First-principles data

Au3Cu8 (C2/m, No. 12) was studied in GGA-PBEsol, where its D(E) averaged from about 0.4 eV below to about 0.4 eV above E_F equals 0.302 states/eV per atom. the (010) La2PdCu surface (Amm2, No. 38) (5.9 Å thick film) was studied in r2SCAN meta-GGA, where its average nearest-neighbour interatomic distance equals 2.891 Å, its geometric slab thickness excluding atomic radii equals 3.890 Å and its minimum atomic pair distance r_min equals 2.748 Å. the (100) CaRh2GaSi surface (P4/nmm, No. 129) (4.1 Å thick film) was studied in r2SCAN meta-GGA, where its average nearest-neighbour interatomic distance equals 2.462 Å, its geometric slab thickness excluding atomic radii equals 1.987 Å and its minimum atomic pair distance r_min equals 2.305 Å. Within PET-OMat-S (machine-learned potential), Co2NiAl (R3m) is found to have a mean atomic volume of 11.6 A^3/atom.